Calculated properties

r2SCAN meta-GGA predicts that Ge1 S2 Sr4 [No. 141] has a B0 of 38 GPa. r2SCAN meta-GGA gives Co2 Ni1 Te6 [No. 12] a G of 40 GPa and a Young's modulus of 101 GPa.